Calculations on an O atom (bonded to 1 Ga and 2 Zn; to 1 In, 1 Ga and 2 Zn without the defect; 2.53 Å from the defect) at interstitial H (charge +1; as a hydroxyl; nearest metals Ga at 2.4 Å, Zn at 2.5 Å, In at 2.7 Å, Ga at 2.8 Å and In at 3.1 Å) in InGaZnO4 with an amorphous structure with HSE06 on r2SCAN geometries (remark: such values missed their lab check; a learned potential made the glass) yield a C_Q(¹⁷O) of -3.56 MHz.